{"formula": "rutile germanium(IV) oxide", "case": "N_O-As_Ge, charge +1, spin 1/2, about Cs symmetry, nucleus: O with 1 As at 1.85 Å and 2 Ge at 1.94 Å, 2.43 Å from the atom with the most spin", "xc": "DD-PBE0 on HSE06 geometries", "¹⁷O Fermi contact term [MHz]": 4.97, "axial component of the ¹⁷O hyperfine tensor, (A∥ − A_iso)/2 [MHz]": -1.50, "¹⁷O NQCC [MHz]": 8.49, "net unpaired spin inside the atomic Voronoi polyhedron [electrons]": 0.000}
{"formula": "beta-gallium sesquioxide", "case": "O_i-H_i, M_tot = 1 μ_B at q = 0, M_tot = 0 μ_B at q = -1, metastable state at q = 0", "xc": "DFT-r2SCAN", "remark": "one charge is never the lowest (negative U)", "configuration coordinate displacement ΔQ for the 0/-1 transition [amu^½ Å]": 4.46, "maximum atomic displacement between charge states 0 and -1 [Å]": 0.50}
{"formula": "tetragonal perovskite barium metatitanate", "case": "point defect Si_O, 1b site, 2 Ti neighbours, mean distance 2.05 Å, μi = μi(elemental phase)", "xc": "rev-vdW-DF2 with HSE06 band edges", "remark": "the perfect host is probably unstable at 0 K; a lower state may be missing; an unsure finite-size correction; not checked against measurements", "formation energy (EF = Eg/2) [eV]": 2.08, "q minimizing the formation energy E_f(q) at EF = Eg/2 above the VBM [e]": 6}
{"formula": "a-InGaZnO (In:Ga:Zn = 2:3:1)", "case": "O atom (bonded to 2 Ga and 1 Zn; 3.26 Å from the defect) at an O vacancy holding two H (charge +2; as one H on metal and a hydroxyl; the missing O was bonded to 2 In and 1 Ga; nearest metals Ga at 1.8 Å, In at 2.1 Å, In at 2.5 Å, Ga at 2.9 Å and Zn at 3.1 Å)", "xc": "LAK on r2SCAN geometries", "remark": "such values missed their lab check; a learned potential made the glass", "¹⁷O quadrupole coupling constant (C_Q) [MHz]": 5.21}
{"formula": "a-InGaZnO (In:Ga:Zn = 2:1:3)", "case": "Zn atom (bonded to 4 O; 3.20 Å from the defect) at two interstitial H from a split H2 (charge 0; as one H on metal and a hydroxyl; the metals nearest to either H are Zn at 1.7 Å, Zn at 1.8 Å, Zn at 2.2 Å, In at 2.6 Å and In at 2.8 Å)", "xc": "DFT-r2SCAN", "remark": "not checked against measurements; a learned potential made the glass; with the core hole its sign may differ", "initial-state zinc 1s core-electron binding energy minus its mean value in the film without defects [eV]": -0.45, "Zn 1s binding energy shift without final-state effects, relative to the same atom in the absence of the defect [eV]": 0.02}
{"formula": "amorphous In-Zn mixed oxide with a molar In-to-Zn ratio of 2:1", "case": "Zn atom (bonded to 4 O; 2.79 Å from the defect) at interstitial H (charge -1; as H on metal; nearest metals In at 1.9 Å, In at 2.0 Å, Zn at 2.5 Å, Zn at 2.8 Å and In at 3.0 Å)", "xc": "LAK on r2SCAN geometries", "remark": "such values missed their lab check; a learned potential made the glass; usually not the lowest form at this charge", "nuclear quadrupole coupling constant C_Q of ⁶⁷Zn [MHz]": -21.7}
{"formula": "tetragonal strontium titanium trioxide", "case": "point defect Os_Ti, charge -1, spin 1/2, about C4h symmetry, nucleus: O with 2 Ti at 1.93 to 1.99 Å and 2 Sr at 2.68 to 2.69 Å, 4.46 Å from the atom with the most spin, mean of 4 alike", "xc": "r2SCAN on HSE06 geometries", "remark": "some of the distortion may be the host's own", "¹⁷O NQCC [MHz]": -0.85, "net unpaired spin inside the atomic Voronoi polyhedron [electrons]": 0.004}
{"formula": "lone Pd ad-atom directly on AlN(10-10), with no layer in between", "xc": "r2SCAN+rVV10", "remark": "this method missed its lab check on barriers; a lower route may have been missed", "lowest hopping diffusion barrier [eV]": 0.486, "hopping barrier in the direction with the second-lowest diffusion barrier [eV]": 0.813}
{"formula": "bare RuAl(110)", "case": "ordered monolayer of the sulfonic acid C10H5F17O3S (R-SO3H → RSO3* + ½ H2, R = 1H,1H,2H,2H-perfluorodecyl)", "xc": "BEEF-vdW on rev-vdW-DF2 geometries", "remark": "this kind of calculation missed its lab check; r2SCAN+rVV10's magnetism here may be an artefact", "most stable coverage by energy per molecule (among 2.28, 2.66 and 3.19) [molecules/nm²]": 3.19}
{"formula": "ligand-exchange reaction Cu(acac)2(g) + Al(C2H5)3(g) → Cu(C2H5)(acac)(g) + Al(C2H5)2(acac)(g)", "case": "acac: acetylacetonate", "xc": "PW6B95-D3(BJ)//ωB97X-D3(BJ)", "remark": "not checked against measurements; a far lower saddle may exist", "transition-state enthalpy at 298 K relative to the separated reactants, doublet path, step 2 of 2 [kJ/mol]": -82.6}
{"formula": "an SnS-type monolayer of PbSnSe2 (Sn and Se above, Pb and Se below)", "case": "relaxed from a polar start", "xc": "DFT-PBEsol", "remark": "not checked against measurements", "lattice constant along the armchair direction [Å]": 4.290, "zigzag lattice parameter azz [Å]": 4.282, "distance between the top and bottom atomic planes [Å]": 2.77, "polar metal displacement (armchair direction) [Å]": 0.062, "in-plane polarization P_2D [pC/m]": 59, "change in electrostatic potential from the vacuum below to the vacuum above [V]": -0.489}
{"formula": "MoP", "sg": "P-6m2", "case": "free-standing 0.65 nm thick (11-20) film, 4 atomic layers, with 5.6 N atoms/nm² adsorbed in an ordered layer on the top face, 300 K, current along [1-100]", "xc": "DFT-r2SCAN", "remark": "not checked against measurements; magnetic here, unlike the bulk, perhaps spuriously; functionals differ widely on its moments", "width-normalized ballistic conductance at ΔEF = -0.2 eV [G₀/nm]": 2.27, "width-normalized ballistic conductance at ΔEF = -0.1 eV [G₀/nm]": 2.38, "width-normalized ballistic conductance at ΔEF = +0.1 eV [G₀/nm]": 2.30, "width-normalized ballistic conductance at ΔEF = +0.2 eV [G₀/nm]": 1.90}
{"formula": "orthorhombic diantimony trisulfide", "case": "point defect Co_i", "xc": "DFT-HSE06", "remark": "a lower state may be missing; a charge may not be stable; a further charge may be stable; this method missed its lab check", "lowest charge state that is stable [e]": -5}
{"formula": "gas-phase ligand exchange Pt(CH3)2(cod) + GeH4 → PtH(CH3)(cod) + GeH3CH3", "case": "cod: 1,5-cyclooctadiene", "xc": "r2SCAN-D4//ωB97X-D3(BJ)", "remark": "not checked against measurements", "singlet TS enthalpy at 298 K with respect to the isolated reactants (step 1 of 2) [kJ/mol]": 58.2}
{"formula": "alpha-quartz silicon(IV) oxide", "sg": "P3221, trigonal", "case": "Cu_i-Hf_Si, charge +2, spin 1/2, about C1 symmetry, nucleus: O with 2 Si at 1.65 to 1.66 Å and 1 Cu at 2.24 Å, 2.24 Å from the atom with the most spin", "xc": "PBEsol on HSE06 geometries", "remark": "the sign means little, as η is near 1", "¹⁷O NQCC [MHz]": -4.22}
{"formula": "amorphous In-Ga mixed oxide with a molar In-to-Ga ratio of 2:1", "case": "In atom (with a share of the trapped electrons; neighbours O at 2.16, 2.18, 2.25, 2.39 and 2.46 Å; nearest metal In at 2.81 Å; 3.01 Å from the defect) at interstitial H (charge -1; as a hydroxyl; nearest metals Ga at 2.4 Å, In at 2.5 Å, In at 2.6 Å, In at 2.6 Å and In at 2.9 Å)", "xc": "DFT-r2SCAN", "remark": "a learned potential made the glass; it may ionize in a larger cell; metals trap two of the electrons, and in HSE06 such forms are almost never as stable as charge +1", "s-electron gain inside the atomic sphere vs. the same atom with no defect": 0.07}
{"formula": "Si3Ge (space group P-4m2) in which Bi replaces 1.04% of the Si atoms (3.8×10²⁰ cm⁻³)", "case": "ordered alloy, neutral dopants (periodic supercell), site neighbored by 2 Si and 2 Ge, pristine r2SCAN lattice, site symmetry mm2, spin-orbit coupling excluded", "xc": "HSE06 on r2SCAN geometries", "remark": "not checked against measurements; another form is close in energy, and other methods may prefer it", "impurity scattering potential for electrons (rms matrix element times cell volume) at q = 0.57 Å⁻¹ and 0.21 eV from the conduction band edge [eV Å³]": 45}
{"formula": "Al2SiO5/GaN(0001) with N_O near the interface", "case": "0.8 Å into amorphous Al2SiO5 from interface 1, Ga face (0001) of GaN against Al2SiO5, site bonded to 2 Al + 1 Ga", "xc": "HISS", "remark": "one site in one model; a metastable level in HSE06; not converged with the cell's size; the same calculation in HSE06 missed its lab check", "thermodynamic charge-state transition energy (+2/+1) from the valence band top of GaN [eV]": 2.23, "thermodynamic charge-state transition energy (+1/0) from the valence band top of GaN [eV]": 0.92}
{"formula": "ZnO(0001) (wurtzite, hydroxylated, 5.6 bridging OH/nm²)", "case": "N atom (in H3N2; bonded to H and N, and to 2 Zn of the surface) of the adsorbed product of the step OH* + N2H4 → NHNH2* + H2O, coverage 0.92 × 10¹⁴ cm⁻²", "xc": "HSE06 ΔSCF on r2SCAN+rVV10 geometries", "remark": "not checked against measurements; the slab has an unscreened polarization field; the product may have lower forms", "N 1s XPS chemical shift referenced to the N atom bonded to N and 2 H in the free N2H4 molecule [eV]": -3.87}
{"formula": "β-Si3N4(0001) with 6.0 NH2 and 6.0 NH per nm²", "case": "etch step (*N)Si(OH)3 + H2O(g) + H2O(g) → *NH + H2O(g) + Si(OH)4(g) (H2O breaking the last Si-N back bond, with a second H2O as the proton's relay; once the site has reacted with 2 H2O), 1.50 nm² cell", "xc": "HSE06-D3(BJ)//r2SCAN+rVV10 with a CCSD(T) cluster correction", "remark": "r2SCAN+rVV10 missed its lab check on barriers", "intrinsic activation barrier (referenced to the adsorbed reactants) [eV]": 1.97, "transition-state energy relative to the separated reactants [eV]": 0.86, "reverse barrier height measured from the adsorbed product state [eV]": 2.32}
{"formula": "AlH(CH3)2_ads + CuI_ads → AlH(CH3)2I_ads + Cu_ads on mixed Al/Cu-terminated η2-CuAl(001) (b < c < a)", "xc": "harmonic transition-state theory on optB88-vdW//rev-vdW-DF2", "remark": "the same calculation in rev-vdW-DF2 missed its lab check on barriers", "log10 k_fwd (s⁻¹ per site, unit coverages) at 200 °C": 3.1, "log10 k_fwd (s⁻¹ per site, unit coverages) at 300 °C": 4.9, "log10 k_fwd (s⁻¹ per site, unit coverages) at 400 °C": 6.2, "common logarithm of the rate constant of the back reaction in s⁻¹ per site, at 300 °C and unit coverages": 7.3}
{"formula": "bare WC(0001), ending in W", "case": "ordered monolayer of the thiol C18H38S (R-SH → RS* + ½ H2, R = octadecyl), 5.47 molecules per nm², 2 per cell", "xc": "rev-vdW-DF2", "remark": "not checked against measurements", "energy change per molecule on reaction of the gas with the uncoated surface (negative if energy is released) [eV]": -3.64, "reaction energy per unit area relative to the uncoated surface and gas-phase molecules (negative = favorable) [eV/nm²]": -19.9, "work function Φ of the uncoated substrate [eV]": 5.15}
{"formula": "HfB2 (hafnium diboride)", "sg": "P6/mmm, hexagonal", "case": "interstitial Co diffusion", "xc": "PBEsol on r2SCAN geometries", "remark": "not checked against measurements; may not be converged with the cell's size", "highest saddle-point energy along the Co diffusion path relative to bulk Co [eV]": 8.18}
{"formula": "amorphous In-Zn mixed oxide with a molar In-to-Zn ratio of 1:3", "case": "O atom (bonded to 3 In and 2 Zn at 1.96 to 2.37 Å), defect-free quenched configuration #5", "xc": "HSE06 on r2SCAN geometries", "remark": "such values missed their lab check; a learned potential made the glass; the sign means little, as η is near 1", "¹⁷O quadrupole coupling constant (C_Q) [MHz]": -2.78}
{"formula": "ordered Hf0.5Zr0.5O2", "sg": "Pc, monoclinic", "case": "H_i-Al_Zr, overall spin moment 0 μB when the defect charge is 0, 1 μB when it is -1", "xc": "HISS", "remark": "one charge is never the lowest (negative U); this method missed its lab check", "(−/0) charge transition level above the VBM [eV]": 6.06, "(−/0) charge transition level below the CBM [eV]": 0.44}
{"formula": "one F atom replacing one O atom in amorphous Ga-Zn oxide (Ga:Zn atomic ratio 1:5)", "case": "O site originally coordinated by four Zn atoms at 1.82, 2.05, 2.12 and 2.18 Å", "xc": "DFT-HSE06", "remark": "a learned potential made the glass; not checked against measurements; one site in one model; one of its charges may have a lower form", "(−/+) charge transition level below the CBM [eV]": -0.36}
{"formula": "m-zirconium(IV) oxide", "case": "Sr_Zr-Ge_Zr, ground-state configuration in each charge state", "xc": "DFT-r2SCAN", "remark": "the pair may not be bound; not checked against measurements", "relaxation volume for q = -4, EF at the VBM [Å³]": 26.6, "relaxation volume at charge -4, Fermi level at the bottom of the conduction band [Å³]": 26.2, "dE_f/dε_∥ ((001) biaxial strain, tension positive, charge state -4, EF = E_VBM) [meV/%]": -491, "rate of change of formation energy with axial tensile strain, stress applied along [100] only, charge -4, electron chemical potential at the valence band maximum [meV/%]": -277}
{"formula": "monolayer Bi2Se3 supported on a monolayer of polar α-phase In2Se3", "case": "1×1 on 1×1 cells, the polar layer strained to fit", "xc": "r2SCAN+rVV10", "remark": "not checked against measurements", "magnitude of the electrostatic potential step across a lone α-In2Se3 layer on this lattice [V]": 1.315}
{"formula": "ZrSiO4 (zirconium(IV) silicate)", "sg": "I41/amd, tetragonal", "case": "N_O-N_O, charge +1, spin 1/2, about C1 symmetry, nucleus: N with 1 N at 1.36 Å, 1 Si at 1.77 Å and 2 Zr at 2.25 to 2.43 Å, part of the defect, 1.36 Å from the atom with the most spin", "xc": "r2SCAN on HSE06 geometries", "remark": "a lower, rearranged state exists", "¹⁴N nuclear quadrupole coupling constant [MHz]": 4.21, "net unpaired spin inside the atomic Voronoi polyhedron [electrons]": 0.238}
{"formula": "Mo(PF3)2* → Mo(PF3)* + PF3* on Si-terminated Mo5Si3(110)", "xc": "rev-vdW-DF2", "remark": "this method missed its lab check; an earlier saddle may be higher", "Ea from the adsorbed reactant [eV]": 1.80}
{"formula": "interstitial O near the HfO2/Si(001) interface", "case": "0.7 Å into the Si from interface 1, the upper (001) face of Si against HfO2, bonded to 2 Hf + 1 Si at charge 0, bonded to 3 Hf at charge -2", "xc": "TASK", "remark": "one site in one model; one charge is only metastable; includes a wider rearrangement of the stack; its rebonding leaves an atom further out short of a bond; the defect moves or rebonds away from this site; not converged with the cell's size; its depth differs with its charge; the same calculation in HSE06 missed its lab check", "ε(0/-1) − E_VBM, Si [eV]": 2.57}
{"formula": "amorphous In-Ga-Zn oxide (In:Ga:Zn = 1:3:6)", "case": "O atom (bonded to 3 Ga and 1 Zn; 2.49 Å from the defect) at an O vacancy with one H 3.7 Å away (charge -1; as H on metal; the missing O was bonded to 1 Ga and 3 Zn; the metals nearest to the vacant site are Ga at 1.3 Å, Ga at 1.7 Å, Zn at 2.3 Å, Zn at 3.3 Å and Zn at 3.4 Å)", "xc": "LAK on r2SCAN geometries", "remark": "such values missed their lab check; a learned potential made the glass; metals trap two of the electrons, and in HSE06 such forms are almost never as stable as charge +1", "¹⁷O quadrupole coupling constant (C_Q) [MHz]": 2.77}